Computed values

Rh grown pseudomorphically on Nb(110); PBEsol (remark: the same calculation in r2SCAN+rVV10 missed its lab check on wetting); layer 1 addition energy per atom, relative to the equilibrium bulk metal (negative: wets) -0.45 eV; differential formation energy per atom of monolayer 2 (reference: unstrained bulk metal) 0.71 eV; differential formation energy per atom of monolayer 3 (reference: unstrained bulk metal) 0.26 eV; change in surface free energy from the first ML at 0 K, with the metal chemical potential set to the bulk metal -0.95 J m⁻²; first-layer binding energy per atom with respect to isolated gas-phase atoms (positive if bound) 7.12 eV; overlayer-to-subsurface energy difference per atom, E_sub − E_surf, for the first ML capped by one substrate layer 0.17 eV
process e⁻ + Ga(OH)3 → Ga(OH)2 + OH⁻ (dissociative attachment, gas phase); r²SCAN-D4//ωB97X-D3(BJ) (remark: not checked against measurements); thermodynamic energy threshold E_thr at 0 K 2.52 eV
reaction Ni(PF3)4(g) + e⁻ → Ni(PF3)3(g) + PF3⁺(g) + 2e⁻; B2GP-PLYP-D3(BJ)//ωB97X-D3(BJ) (remark: not checked against measurements); thermodynamic energy threshold E_thr at 0 K 13.26 eV
gaseous MoCl(OMe), name: chloro(methoxo)molybdenum; ωB97X-D3(BJ); zero-point energy EZP 1.158 eV; lowest harmonic wavenumber ν̃_min 66 cm^-1; maximum harmonic vibrational wavenumber 3120 cm^-1
elementary step *CO → *C + *O on Mo(110) in the presence of 12.5 preadsorbed CO per nm², 1.12 nm² surface supercell; optB88-vdW//rev-vdW-DF2 (remark: not checked against measurements); reaction energy at infinite separation of the adsorbed species -0.53 eV
interstitial O in amorphous InGaZnO4 (cooled at 3 K/ps), at a site where it rests at charge 0 as a peroxide ion, with O bonded to Zn at 1.97 Å, Ga at 2.11 Å, In at 2.29 Å, and O bonded to Zn at 2.08 Å, Zn at 2.14 Å; HISS (remark: a learned potential made the glass; not checked against measurements, and a related check on crystals missed; a single hole may be bound too weakly; one site in one model; includes a lasting rearrangement of the glass); transition level ε(0/-) measured down from the CBM 1.35 eV; transition level ε(0/-) measured from the VBM 2.15 eV
aqueous cleavage of the Sn-O bond of Sn(OH)3-OZn(OH)(H2O)2 (a cluster model of an oxide of In, Ga, Zn or Sn, such as IGZO or ITO) by HF2⁻, +3 explicit H₂O, c(etchant) = 1 mol/L, metal first coordinates the entering group, alternative to the most favorable path found; ωB97M-V/SMD//B3LYP-D4 (remark: this method missed its lab check; the metal has fewer neighbors than in many solids, so may react far more easily than its film; the metal may hold too few waters; ωB97M-V's barriers on metals are below measured ones; forms with a further bridge, which can be much lower, were left out); Gibbs free energy barrier at 25 °C (largest rise from the reactants or any preceding minimum) 70.7 kJ mol⁻¹
methylated amorphous SiO2 (a model of SiOCH), with 2.8 Si-CH3 and 1.4 OH per nm², (1,3-cyclohexadiene)(p-cymene)ruthenium adsorbed, 1.45 nm² cell; transition-state theory on rev-vdW-DF2//r²SCAN+rVV10 (remark: not checked against measurements; one patch of a glass that a learned potential made; the slab may have a lower form); Arrhenius activation energy for molecular desorption (250 °C) 0.67 eV; decadic logarithm of the molecular desorption rate constant in s⁻¹ at 150 °C 11.0; decadic logarithm of the molecular desorption rate constant in s⁻¹ at 250 °C 12.6
gas-phase reaction InCl2(OEt) → InCl2 + OEt; ωB97M(2)//PBE0-D3(BJ) (remark: not checked against measurements); reaction enthalpy for bond cleavage at 298 K 292.0 kJ mol⁻¹
non-crystalline In2O3, In atom (neighbours O at 2.11, 2.15, 2.21, 2.25 and 2.31 Å; H at 1.90 Å; nearest metal In at 3.18 Å; 1.9 Å from the defect) at interstitial H (charge -1; as H on metal; nearest metals In at 1.9 Å, In at 2.0 Å, In at 2.8 Å, In at 2.8 Å and In at 3.1 Å); r2SCAN (remark: such values missed their lab check, which had only other elements; a learned potential made the glass; usually not the lowest form at this charge; includes a lasting rearrangement of the glass); QCC C_Q for In-115 -187 MHz; asymmetry parameter η of the electric field gradient tensor 0.65
SiMe3(NHSiMe3) adsorbed on bare anatase TiO2(101), molecularly adsorbed at 0.52 per nm²; r²SCAN+rVV10; deformation energy of the substrate 0.35 eV; E(adsorbate in adsorbed geometry) − E(relaxed free adsorbate) 0.71 eV; interaction term of the adsorption energy, with adsorbate and surface in their deformed geometries -2.16 eV; non-local van der Waals contribution to the adsorption energy -0.68 eV
P2 on Si-terminated MnP-type RhSi(011), axes b < a < c; optB88-vdW//rev-vdW-DF2 (remark: the same calculation in rev-vdW-DF2 missed its lab check); ΔEf [PH3(g)/H2(g) reference] -1.52 eV
gaseous Co(CO)2(NO)(NCMe)⁻, doublet, anion of: (acetonitrile)dicarbonyl(nitrosyl)cobalt; ωB97X-D3(BJ) (remark: the ion is at best metastable); zero-point energy EZP 1.862 eV
amorphous In-Ga oxide (In:Ga = 1:1), O atom (bonded to 2 In and 1 Ga; 3.32 Å from the defect) at interstitial H (charge -1; as H on metal; nearest metals In at 1.8 Å, Ga at 2.7 Å, In at 2.8 Å, Ga at 2.9 Å and Ga at 3.1 Å); HSE06 on r²SCAN geometries (remark: such values missed their lab check; a learned potential made the glass; usually not the lowest form at this charge); ¹⁷O quadrupolar coupling constant C_Q 5.82 MHz
4H-SiC(0001), with one H on each top Si atom, reaction Si-H* + RuO4 → Si-(RuO4·H)*, 0.98 nm² cell; optB88-vdW//r²SCAN+rVV10 (remark: not checked against measurements; on the hexagonally stacked one of this polytype's two terraces); final-state energy with products adsorbed, relative to reactants at infinite separation -2.68 eV
the reaction SiClF2* → SiClF* + F* on Si-terminated CoSi2(111); r²SCAN+rVV10//rev-vdW-DF2 (remark: the same calculation in rev-vdW-DF2 missed its lab check); transition-state energy relative to the adsorbed reactant 0.59 eV